Simulation summary

When ordered Ga0.5Al0.5Sb (#8) (shear strain of +3.38% between the [100] and [010] directions) is calculated with DFT-PBE, the mean density of states in a window of roughly ±0.2 eV centred on EF is 0.404 states/eV per atom, the mean Fermi velocity ⟨vF⟩ is 9.125 10⁵ m/s, the E_strained − E_unstrained is 3.618 meV per atom and the shear stress component is 1.368 GPa.

We ran r2SCAN+D4 on tr6-calcium disilicide and found that its mean density of states in a window of roughly ±0.2 eV centred on EF is 0.147 states/eV per atom.

We ran DFT-PBEsol on SrCuSb (#194) (remark: doubtful) and found that its mean density of states in a window of roughly ±0.2 eV centred on EF is 0.090 states/eV per atom.

We ran DFT (LDA) on ordered W0.5Mo0.5Co3 (#187) (+0.5% (0001) biaxial strain) and found that its mean density of states in a window of roughly ±0.2 eV centred on EF is 0.977 states/eV per atom, its near-EF spin polarization is -0.83 % and its max. atomic spin moment ms is 0.163 Bohr magnetons.